DFT results

## CaAgSi3 in #107
rev-vdW-DF2 results
calculated band gap: 0.00 eV

## LaCoC2 in #38
HSE06 hybrid DFT results
remark: doubtful: it includes the strain energy of another functional's geometry
formation energy: -0.19 eV per atom